DFT results

* CoNiSi4 (R-3m): DFT-LDA lattice constant a 3.749 Å, lattice constant c 18.41 Å
* GaAl4PAs4 (R3m): DFT (PBE) lattice constant a 4.023 Å, lattice constant c 49.26 Å, density 3.667 g/cm³, mean distance to the nearest neighbour 2.451 Å, shortest distance between two atoms 2.390 Å
* CdZn5O6 (P3m1), Fe substituting for Zn (site 2 of 5), 1 in 15: DFT (PBE) lattice constant a 3.325 Å, lattice constant c 16.36 Å, mean distance from the doped site to its 4 nearest neighbours 1.972 Å, change in volume per atom 0.395 %
* cubic niobium-tin, As_Sn, 12.5% As doping: DFT (PBEsol) lattice constant a 5.235 Å, mean distance from the doped site to its 12 nearest neighbours 2.852 Å, change in volume per atom -1.174 %